compound & space group & method & formation energy per atom [eV/atom] & measured \\
\hline
Ba₂Sn & Fm3̄m, cubic & r2SCAN+rVV10 & -0.7 & - \\
Li₂MnCl₄ & C2/m, monoclinic & r2SCAN+rVV10 & -1.9 & - \\
MoO(OH)3 & P1 & r2SCAN+U+rVV10 & -1.4 & - \\
FeRhO₃ & R3̄, rhombohedral & r2SCAN+U & -1.3 & - \\
NaScSn & Pnma, orthorhombic & PBE & -0.3 & - \\
Sr₃Co₂N₃ & I4/mmm, tetragonal & r²SCAN & -0.7 & - \\
In₂BrCl & Amm2, orthorhombic & r2SCAN+rVV10 & -0.9 & - \\
BiCdTe2Br & C2/m & r2SCAN+rVV10 & -0.5 & - \\
rubidium hexafluorogermanate (Rb₂GeF₆) & P6₃mc, hexagonal & PBE & -2.7 & - \\
Sr₂CoGaO₅ & Ima2, orthorhombic & r²SCAN & -2.3 & - \\
Na₃RuO₄ & C2/m, monoclinic & r²SCAN & -1.6 & - \\
RhPt₃Zn₄ & P4/mmm, tetragonal & r²SCAN & -0.6 & - \\
KMn2O4 & P21/m & r2SCAN+U & -2.0 & - \\
CoTiO₂(OH)₃ & P1, triclinic & r2SCAN+rVV10 & -1.8 & - \\
RbNaTe & P4/nmm, tetragonal & PBE & -1.0 & - \\
Th₂AsP₂ & P4/nmm, tetragonal & rev-vdW-DF2 & -1.3 & - \\
CaBeIrO₅ & C2/c, monoclinic & r²SCAN & -1.9 & - \\
CdPoO₃ & Pnma, orthorhombic & r2SCAN+rVV10 & -1.2 & - \\
MoBr₂Cl & Fddd, orthorhombic & r2SCAN+U+rVV10 & -1.0 & - \\
CdV₂O₄ & Fddd, orthorhombic & r²SCAN & -2.2 & - \\
beta-CeZnPO & - & r2SCAN+rVV10 & -2.0 & - \\
K₂Cu₂ThS₄ & C2/m, monoclinic & r²SCAN & -1.4 & - \\
CsCrCl4 & C2/c & PBE & -1.5 & - \\
AgTiVSe₄ & P2/m, monoclinic & r2SCAN+rVV10 & -0.9 & - \\
Tc2FeSi & Fm-3m & PBE & -0.3 & - \\
Be₂HBO₃F₂ & P1, triclinic & HSE06 & -2.6 & - \\
TiNbSi & P4/mbm, tetragonal & r²SCAN & -0.7 & - \\
TlLu₅S₈ & C2/m, monoclinic & r²SCAN & -2.1 & - \\
AuIn₂ & Fmm2, orthorhombic & r²SCAN & -0.2 & AuIn2 (Fm-3m): formation enthalpy -18 kcal/mol (298.15 K) \\
potassium auride (KAu) & P6₃/mmc, hexagonal & BEEF-vdW & -0.4 & - \\
Be₄In₃Al₅S₁₆ & P1, triclinic & r²SCAN & -1.1 & - \\
KNaF₂ & I4₁/amd, tetragonal & r²SCAN & -2.9 & - \\